orthorhombic MnFe4 intermetallic (Fmmm) | AM05 | average DOS within approximately ±0.2 eV of the Fermi level: 1.033 states/eV per atom | spin polarisation near the Fermi level: 43.07 % | maximum atom-resolved spin moment: 2.207 Bohr magnetons
TaPd3 (P63/mmc), (10-11) surface, 13.2 Å film | HSE03 | average DOS within approximately ±0.2 eV of the Fermi level: 0.396 states/eV per atom